Calculated properties

## rhombohedral Na3SmBr6 in R-3, T/K = 300
r²SCAN+rVV10 results
upper cut-off frequency enclosing 50% of the integrated spectral thermal conductivity κ(ω): 25 cm-1
upper cut-off frequency enclosing 90% of the integrated spectral thermal conductivity κ(ω): 62 cm-1

## orthorhombic CaPt3O6 in Cmmm, T/K = 300
DFT-r2SCAN results
a-axis lattice thermal conductivity: 43 W m-1 K-1
phonon thermal conductivity along b: 36 W m-1 K-1
c-axis phonon thermal conductivity kph: 52 W m-1 K-1

## tetragonal SrLa4ON4 in I4/m
r²SCAN with spin–orbit coupling results
remark: The undoped crystal's own electrons and holes change the coefficient by 10 μV/K or more up to 10¹⁸ per cm³ at 600 K and up to 10¹⁹ at 900 K, and the second set's often at heavier doping and lower temperature too. Those values, of which some even have their sign reversed, hang on the gap, and on giving electrons and holes the same relaxation time. r2SCAN usually makes a gap too narrow. HSE06 gives these bands a gap of 1.31 eV
intrinsic thermopower at 600 K with a scattering rate proportional to the density of states: -595 uV/K
intrinsic thermopower at 900 K with a scattering rate proportional to the density of states: -423 uV/K

## tetragonal Sr4GeTe5 in I4
r²SCAN+rVV10 and r²SCAN results
C16: -12.6 GPa

## tetragonal Pt2RhSn in P4/mmm
PBEsol with spin–orbit coupling results
electrical resistivity along the a axis at 300 K: 45 μΩ-cm
ρc(300 K): 31 μΩ-cm

## tetragonal LaZnPO in P4/nmm, T/K = 300
DFT-r2SCAN results
κ_lat: 7.9 W m-1 K-1
isotope-pure lattice thermal conductivity (LTC): 8.1 W m-1 K-1
κ_lat (grain size 100 nm): 5.5 W m-1 K-1
thermal diffusivity α (lattice only): 3.9 mm²/s
isochoric volumetric heat capacity: 2.04 MJ/(m³ K)
specific-heat-weighted anharmonic phonon linewidth in percent of frequency: 2.0

## Cu3Mg(OH)6Cl2 in P-3m1, at 300 K
r²SCAN+rVV10 results
lattice thermal conductivity along the a axis within a single 100 nm grain: 4.4 W m-1 K-1
b-axis lattice thermal conductivity of a single 100 nm grain: 4.4 W m-1 K-1
intragrain lattice thermal conductivity along c for a grain size of 100 nm: 1.6 W m-1 K-1

## tetragonal barium tritelluride (BaTe3) in P-42_1m
DFT-r2SCAN results
valence band edge slope dE_v/dT at 300 K with fixed lattice parameters: 0.31 meV/K
fixed-lattice zero-point renormalisation of the valence band edge: 34 meV
fixed-lattice ΔE_VBM(300 K): 111 meV

## monoclinic BaAl2P2 in P2_1/c, T/K = 300
DFT-r2SCAN results
cubic anharmonic force as a percentage of the harmonic force at classical thermal displacements: 19
percentage contribution of four-phonon processes to the scattering of heat-carrying phonons: 4
percentage of κ_lat carried by phonon coherences: 5

## Y2Cl3 in C2/m
r²SCAN+rVV10 results
mean Y on-site force constant: 129 N/m
mean Cl on-site force constant: 75 N/m

## tetragonal lanthanum oxybromide (LaOBr) in P4/nmm
DFT-r2SCAN results
ΔE_hull: 0.0 meV/atom
energy of cohesion: 6.00 eV atom⁻¹
density ρ: 5.94 g/cm^3
observed: density 6.11 g/cm³ (PbFCl type, X-ray density from lattice constants, X-ray diffraction)

## pyrochlore Tl2Mn2O7
r²SCAN+U results
first moment of the normalized thallium partial phonon density of states: 100 cm-1
first moment of the normalized manganese partial phonon density of states: 324 cm-1
first moment of the normalized oxygen partial phonon density of states: 428 cm-1